{"formula": "InSb2Se", "case": "sheet, parallel-stacked bilayer, Sb on top of Sb", "xc": "rVV10", "remark": "doubtful", "electron work function [eV]": 5.4}